Calculated properties

| crystal | symmetry | case | functional | remark | volume per atom [Å3/atom] |
|---|---|---|---|---|---|
| Ru2CoPt4Al | P4/mmm | - | HSE06 | not the ground state; doubtful | 14.3 |
| Ca5N2SeS | Cm | - | PBEsol | - | 20.8 |
| Ag2AuCu5 | Imma | - | PBEsol | - | 13.4 |
| LaZnGe | P6_3/mmc | - | rev-vdW-DF2 | - | 23.4 |
| PbCdS2 | P4/mmm | - | LDA | - | 22.2 |
| FeRu3Al12 | Amm2 | biaxial ε∥ = -2.25%, (001) plane | r2SCAN | - | 16.2 |
| Co6RuNi | Pmm2 | - | r2SCAN | - | 11.1 |
| LiTiSe2 | P-3m1 | external pressure of 4 GPa | PBEsol | - | 16.7 |